compound & symmetry & case & method & remark & result \\
\hline
copper vanadium selenide (Cu2VSe4) & P-42m & - & DFT (LDA) & doubtful: it includes the strain energy of another functional's geometry & heat of formation -0.34 eV/atom \\
Cd4HgS5 & Imm2 & - & Stillinger-Weber (force field) & - & average volume per atom 24.9 Å3/atom \\
Zn3Hg2Se2Te3 & Cm & neutral tellurium self-interstitial, supercell size: 30 atoms & HISS+SOC & - & computed widest band gap in the vicinity of the Fermi level 1.239 eV; computed occupied-unoccupied gap 1.239 eV \\
pseudobrookite TiSc2O5 & - & (001) slab, 20.0 Å thick film & DFT-HSE06 & - & ionization potential (IP) 8.36 eV \\